With r²SCAN, we obtain for CaPd2Sn (No. 194) a worst-axis ρ_0λ of 15.7 ×10⁻¹⁶ Ω m².

Calculations on AgSbSe2 (No. 141) with r²SCAN yield a worst-axis ρ_0λ of 397 ×10⁻¹⁶ Ω m².

Calculations on BaPd2Cu3 (No. 191) with r²SCAN yield a worst-axis ρ_0λ of 16.5 ×10⁻¹⁶ Ω m².

With r²SCAN, we obtain for Cu3FeS4 (No. 121) a worst-axis ρ_0λ of 19.8 ×10⁻¹⁶ Ω m² and a spin polarisation of the current of 98 %.

With r²SCAN, we obtain for Mg4Ag3Al (No. 123) a worst-axis ρ_0λ of 11.9 ×10⁻¹⁶ Ω m².

With r²SCAN, we obtain for HfNi3 (No. 166) a worst-axis ρ_0λ of 57.6 ×10⁻¹⁶ Ω m².

Calculations on Ca3Cu2Ge2P4 (P-3m1) with r2SCAN+rVV10 yield a worst-axis ρ_0λ of 354 ×10⁻¹⁶ Ω m².

Calculations on Sr2PdZn6 (P-3m1) with r²SCAN yield a worst-axis ρ_0λ of 17.6 ×10⁻¹⁶ Ω m².